Computed values

DFT-r2SCAN run on Mn3Ni2IrSi6 (space group C2/m) finished: density = 8.027 g/cm3, average nearest-neighbor distance = 2.391 Å, a = 8.031 Å, unit-cell parameter b = 5.538 Å, lattice parameter c = 6.217 Å, lattice parameter β (conventional cell) = 105.8 °
mBJ run on BaAg2SiS3Se (space group Cmm2) finished: electron band mass = 0.31 mₑ
DFT-r2SCAN run on Sc4PdPt2Ga (space group R-3m), uniaxially strained by -1.5% along [0001] finished: a = 4.690 Å, lattice parameter c = 22.54 Å, density = 8.657 g/cm3, average nearest-neighbor distance = 2.806 Å, shortest center-to-vertex distance in the Sc coordination polyhedron = 2.768 Å, longest Sc–X distance (X = first-shell neighbor) = 3.292 Å
DFT-PBEsol run on TiV2Cu (space group P4mm), on the lattice of TiNb2Cu finished: density of electronic states g(E) within roughly 0.2 eV on either side of the Fermi level = 1.388 states/eV per atom, mean magnitude of the group velocity on the Fermi surface = 2.063 10⁵ m/s
DFT-r2SCAN run on SrCoCuGe2 (space group I-4m2) finished: density = 6.477 g/cm3, average nearest-neighbor distance = 2.594 Å, a = 4.187 Å, lattice parameter c = 10.40 Å, mean distance d_avg of the 4 nearest atoms from the Co site = 2.427 Å
GLLB-SC run on Mg8SSe7 (space group P3m1), -4.5% (0001) biaxial strain, out-of-plane dimension fixed finished: calculated bandgap energy = 5.28 eV
DFT-r2SCAN run on TaCoNiAl5 (space group Pmm2) finished: calculated bandgap energy = 0.00 eV
AM05 run on Hf4CO (space group Imma) finished: calculated bandgap energy = 0.00 eV
DFT-r2SCAN run on CaSnS2 (space group P4/mmm) finished: atomic volume = 23.9 Å³/atom
GFN1-xTB (tight binding) run on C4Si (space group R3m), +1.2% uniaxial strain along [0001] finished: calculated bandgap energy = 2.68 eV
DFT-r2SCAN run on Heusler ZrCo2Sn (space group Fm-3m) finished: density of electronic states g(E) within roughly 0.2 eV on either side of the Fermi level = 0.195 states/eV per atom, mean magnitude of the group velocity on the Fermi surface = 5.193 10⁵ m/s, electron spin polarization in an energy window around E_F = 95.70 %, maximum local spin moment = 1.240 μB
PET-OMat-S (machine-learned potential) run on MgCoGa (space group P4/nmm) finished: heat of formation = -0.18 eV per atom
r2SCAN+rVV10 run on Hf2VS2Se4 (space group P3m1) (remark: doubtful: it includes the strain energy of another functional's geometry) finished: heat of formation = -1.36 eV per atom
DFT-PBEsol run on HgIn4P4Se (space group R3m) (remark: doubtful: the gap is so narrow that the bands may be inverted) finished: hole conductivity effective mass (directional harmonic mean) = 0.074 mₑ
DFT-PBEsol run on CrWRh10 (space group Cm) finished: density of electronic states g(E) within roughly 0.4 eV on either side of the Fermi level = 1.101 states/eV per atom
DFT-r2SCAN run on Sr2Co2CuO5 (space group Amm2) finished: heat of formation = -1.80 eV per atom
HSE06+D3(BJ) run on C10H6F6N2O2 (space group P-1), at 6 GPa (remark: doubtful: the cell isn't fully relaxed) finished: calculated lowest direct band-gap energy E_dir = 4.100 eV, hole conductivity effective mass (directional harmonic mean) = 2.420 mₑ
CHGNet 0.3.0 (machine-learned potential) run on LaOsSbO6 (space group P312) finished: Voigt–Reuss–Hill shear modulus = 24.47 GPa, VRH-averaged elastic modulus E = 67.50 GPa, elastic tensor component C11 = 165.0 GPa, elastic tensor component C12 = 107.7 GPa, elastic tensor component C13 = 71.55 GPa, elastic tensor component C33 = 87.73 GPa
DFT-HSE06 run on LaInS2 (space group R-3m), (0001) plane strained biaxially by -1.5% finished: a = 4.182 Å, lattice parameter c = 22.61 Å, density = 4.624 g/cm3, average nearest-neighbor distance = 2.977 Å, shortest center-to-vertex distance in the S coordination polyhedron = 2.882 Å, longest S–X distance (X = first-shell neighbor) = 3.263 Å
mBEEF run on La3V2O7 (space group I4/mmm) (remark: not the ground state; doubtful: differences from other cells or methods may come from unequal k-meshes, smearings or other settings) finished: maximum local spin moment = 2.095 μB
HSEsol run on Sr2PbB3P3O15 (space group C2), uniaxially strained by +1% along [100] finished: calculated bandgap energy = 6.55 eV
DFT-PBEsol run on Sn2C13Si (space group P3m1) finished: density of electronic states g(E) within roughly 0.4 eV on either side of the Fermi level = 0.143 states/eV per atom
rev-vdW-DF2 run on carbon diselenide (space group P63/mmc) finished: density of electronic states g(E) within roughly 0.2 eV on either side of the Fermi level = 0.622 states/eV per atom, E − E(R-3c) = 779.6 meV atom⁻¹
GAM run on Sc3IrRhPb (space group I4/mmm) finished: density of electronic states g(E) within roughly 0.4 eV on either side of the Fermi level = 0.647 states/eV per atom